Computed values

Cs2Ag2NpSe4 (space group C2/m) by r²SCAN+rVV10 → nearest neighbours (Ag–Se) 2.64 Å, nearest neighbours (Np–Se) 2.83 Å, nearest neighbours (Cs–Se) 3.59 Å
Zr6NiAu2 (space group P-62m) by r²SCAN → nearest neighbours (Zr–Ni) 2.57 Å, nearest neighbours (Zr–Au) 2.94 Å
Nb3Ag2 (space group I4/mmm) by r²SCAN → nearest neighbours (Ag–Ag) 2.80 Å, nearest neighbours (Nb–Nb) 2.81 Å
SrAuAs (space group P63/mmc) by r²SCAN → nearest neighbours (Au–As) 2.59 Å, nearest neighbours (Sr–Au) 3.35 Å
YAt₂Br (space group C2/m, No. 12) by r²SCAN+rVV10 → nearest neighbours (Y–Br) 2.81 Å, nearest neighbours (Y–At) 3.11 Å
AlIrCoTa (space group F4̄3m, No. 216) by r²SCAN → nearest neighbours (Co–Al) 2.65 Å, nearest neighbours (Ta–Co) 2.65 Å, nearest neighbours (Ta–Ir) 2.65 Å
silver vanadium trioxide (space group P2₁/m, No. 11) by r²SCAN → nearest neighbours (V–O) 1.62 Å, nearest neighbours (Ag–O) 2.16 Å
AlPd₄NiP (space group P4/mmm, No. 123) by r²SCAN → nearest neighbours (Pd–P) 2.43 Å, nearest neighbours (Ni–Pd) 2.65 Å, nearest neighbours (Pd–Al) 2.65 Å